First-principles data

Compound; Space group; System; Method; Remark; ΔE_sub [eV]
orthorhombic Al3SbAs2; Imm2; Sb-site Se (SeSb), 1 in 5; vdW-DF-cx; doubtful: it includes the strain energy of another functional's geometry; -0.22
rhombohedral GaAlO3; R32; O-site Cl (ClO) (site 1 of 2), 1 in 24; PBEsol; -; 6.91
Ga5AlP6; C222; C substituting for P (next to 4 Ga), 1 in 12; PBEsol+D3(BJ); doubtful: it includes the strain energy of another functional's geometry; 2.70
KYC4; C2/m; Ca substituting for Y, 1 in 6; PBE; -; 2.73
MoN; P63/mmc; W substituting for Mo (site 2 of 2), 1 in 16; LDA; -; 0.51
PdAu; R-3m; Cd substituting for Au, under +0.8% of biaxial strain in the (0001) plane ({111} on the underlying cubic axes), 1 in 16; PET-MAD-S 1.6 (machine-learned potential); -; -1.08
orthorhombic IrPtSi2; Pmn21; Si-site As (AsSi) (site 1 of 2), 1 in 16; PBE; -; 1.25
monoclinic Fe2TeSO8F2; C2; Fe-site Ni (NiFe), 1 in 4; PBEsol; -; 1.92
trigonal ordered MoS1.5Se0.5; P3m1; S-site N (NS) (site 2 of 3), 1 in 12; PBEsol; doubtful: it includes the strain energy of another functional's geometry; 1.49
zinc-blende iron mononitride; F-43m; Fe-site Co (CoFe), 1 in 16; PBE; doubtful: it includes the strain energy of another functional's geometry; 0.20
rhombohedral Zr4C3N; R-3m; C-site P (PC) (site 2 of 2), 1 in 12; PET-OMAD-S (machine-learned potential); -; 0.09
tetragonal MoCo2; I41/amd; Mo-site W (WMo), under -1.2% of biaxial strain in the (001) plane, 1 in 8; PBE; doubtful: it includes the strain energy of another functional's geometry; -0.05
hexagonal GST147; P-3m1; Sb-site Sn (SnSb) (site 2 of 2), 1 in 12; LDA; doubtful: it includes the strain energy of another functional's geometry; -0.20
TaNb3N4; P-6m2; Mo substituting for Ta, 1 in 4; LDA; doubtful: it includes the strain energy of another functional's geometry; 1.23
monoclinic GaAlAsSb; Cm; Ga-site Hg (HgGa) (next to 2 As and 2 Sb), 1 in 8; PET-OMAD-S (machine-learned potential); -; 0.87
Ru3CoNi4; P2/m; Cu substituting for Ni (next to 4 Ni and 8 Ru), 1 in 16; SevenNet-l3i5 (machine-learned potential); -; 0.52
Sr3P4; Cc; Ge substituting for P (8-fold site), 1 in 16; PBE; doubtful: it includes the strain energy of another functional's geometry; 1.11
hexagonal ordered Ta0.5Nb0.5P; P-6m2; Ta-site Hf (HfTa), 1 in 9; LDA; doubtful: it includes the strain energy of another functional's geometry; -0.12
InGaSSe; R3m; Sb substituting for Se, 1 in 7; MACE-MPA-0+D3(BJ) (machine-learned potential); -; 1.66
trigonal WMoS2Se2; P3m1; Mo-site Fe (FeMo), 1 in 4; PBE+D3(BJ); -; 2.47
tetragonal HfSnSi2O8; I-4m2; Sn-site vanadium, 1 in 4; PBE; -; -1.13
fcc iridium; -; substitutional Pd impurity (PdIr), 1 in 27; PBE; -; 0.49
monoclinic In5AlP6; Pm; In-site Cd (CdIn) (site 2 of 5), 1 in 10; r2SCAN; doubtful: it includes the strain energy of another functional's geometry; 1.20
orthorhombic Zr2TaNbN4; Pmm2; Nb-site Hf (HfNb), 1 in 4; PET-MAD-S 1.6 (machine-learned potential); -; -1.21
tetragonal copper zinc tin sulphide; I-4; Zn-site Hg (HgZn), 1 in 4; PBEsol; -; 1.36
3R-calcium disilicide; -; Si-site As (AsSi), 1 in 32; PBEsol; -; -0.24
2H-tantalum disulphide; -; S-site Se (SeS), 1 in 16; optB88-vdW; doubtful: it includes the strain energy of another functional's geometry; 0.69
HfZrN2; P-1; Pb substituting for Zr, 1 in 8; PET-OMat-S (machine-learned potential); -; 6.46
SnSi3C4; P3m1; Ge substituting for Si (site 2 of 3), 1 in 12; PBE; doubtful: it includes the strain energy of another functional's geometry; 1.13
monoclinic SnPtSe4; P2/m; Sn-site In (InSn), 1 in 4; optB88-vdW; -; -0.05
tetragonal ordered Hf0.5Zr0.5O2; P-4m2; Zr-site Bi (BiZr), 1 in 4; PBE; -; 8.10
rhombohedral HfSn3S8; R-3m; Sn-site Bi (BiSn), 1 in 6; r2SCAN; -; 1.22